DFT results

DFT (r2SCAN) gives a free-standing (110) nanofilm (thickness 1.35 nm) of W in Im-3m (thickness of 6 atomic planes) a relaxed interlayer distance between layers 1 and 2 from the top of 2.159 angstrom, a relaxed interlayer distance between layers 2 and 3 from the top of 2.254 angstrom and a relaxed interlayer distance between layers 3 and 4 from the top of 2.239 angstrom.
r²SCAN + T-matrix and Boltzmann transport predicts that a Se-on-O substitution in beta-Ga2O3 in C2/m (1×10²⁰ cm⁻³ neutral defects on three-coordinate oxygen sites bonded to two octahedral gallium atoms) (remark: this method missed its lab check; the longest shear waves are probably too slow) has a mean phonon relaxation rate due to defect scattering at 1 THz of 0.20 ns⁻¹.
DFT (r2SCAN) gives V_O with added N near the a-SiO2/a-InGaZnO4 interface (6.4 Å into the a-InGaZnO4 from interface 1) (remark: one site in one model; a nearby site is lower; a lower state of another sort isn't counted; a lower structure may be missing; not checked against measurements) an energy required to remove the N atom to a free neutral atom at fixed defect charge +2 of 3.16 eV and a binding energy of N relative to a free N atom (positive if bound), Fermi level at the CBM of amorphous InGaZnO4 of 4.27 eV.
DFT (r2SCAN) gives an In atom (bonded to 5 O; 2.78 Å from the defect) at an O vacancy (charge +2; the missing O was bonded to 2 In, 1 Ga and 1 Zn; nearest metals Ga at 2.1 Å, In at 2.4 Å, Zn at 2.6 Å, In at 2.8 Å and Zn at 3.2 Å) in amorphous InGaZnO4 (remark: such values missed their lab check, which had only other elements; a learned potential made the glass; includes a lasting rearrangement of the glass) a quadrupole coupling constant C_Q of ¹¹⁵In of 366 MHz and an asymmetry parameter η of the electric field gradient tensor of 0.38.